Computed values

the zirconium niobium silicide ZrNbSi (I4/mmm) was studied in DFT-r2SCAN, where its CIE 1976 lightness equals 79, its a* equals 0.00, its CIELAB yellow-blue coordinate b* equals 5 and its C* value in CIELAB color space equals 5. Within DFT-r2SCAN, MgNbRu2 intermetallic (P4/mmm) is found to have a CIE 1976 lightness of 79, an a* of -2, a CIELAB yellow-blue coordinate b* of -1 and a C* value in CIELAB color space of 2. the nickel silicide Ni8Si (I4/mmm) was studied in DFT-r2SCAN, where its CIE 1976 lightness equals 85, its a* equals -1, its CIELAB yellow-blue coordinate b* equals 3 and its C* value in CIELAB color space equals 3. Pd2CuP (Pnma) was studied in DFT-r2SCAN, where its CIE 1976 lightness equals 75, its a* equals 2, its CIELAB yellow-blue coordinate b* equals 2 and its C* value in CIELAB color space equals 3. Within DFT-r2SCAN, Ag2Au9Ga intermetallic (P4/mmm) is found to have a CIE 1976 lightness of 85, an a* of 11, a CIELAB yellow-blue coordinate b* of 16 and a C* value in CIELAB color space of 19. Within DFT-r2SCAN, RhCeAsN (P4/nmm) is found to have a CIE 1976 lightness of 74, an a* of -1, a CIELAB yellow-blue coordinate b* of 9 and a C* value in CIELAB color space of 9. TiIr6Al5 (Immm) was studied in DFT-r2SCAN, where its CIE 1976 lightness equals 72, its a* equals 4, its CIELAB yellow-blue coordinate b* equals -1 and its C* value in CIELAB color space equals 4. Within DFT-r2SCAN, Ca3Mg7Cu4 intermetallic (C2/m) is found to have a CIE 1976 lightness of 93, an a* of -2, a CIELAB yellow-blue coordinate b* of 8 and a C* value in CIELAB color space of 8.